Computed values

crystal & case & functional & remark & energy change from the stoichiometric interface (relative to H2 at 0 K, uncorrected) [eV per H added] \\
\hline
ferroelectric o-phase (Pca21) Hf$_{0.5}$Zr$_{0.5}$O$_2$ (111) layer between two grounded Ru (0001) contacts & ordered alloy, 6 cation layers thick, Ru (hcp) strained to the film's in-plane lattice, single down-polarized domain, abrupt interfaces, polarization zero at cubic fluorite, top interface enriched by 1/2 H per topmost cation & PBEsol with a finer k-mesh on r2SCAN+rVV10 geometries & not checked against measurements; includes any change in the interface's reconstruction & -0.31 \\
w-Al$_{0.67}$Sc$_{0.33}$N(0001) capacitor (Al(111) electrodes, shorted, V = 0) & 8 cation planes thick, ordered alloy with zigzag chains of the rarer cation, fcc Al strained to fit the film, abrupt single-domain model, with 1/3 H added for each outermost cation at its top interface, polarized away from the top interface & RPBE on r2SCAN+rVV10 geometries & not checked against measurements; an electrode reconstructed; an electrode reconstructed in the reference capacitor; includes any change in the interface's reconstruction & 0.28 \\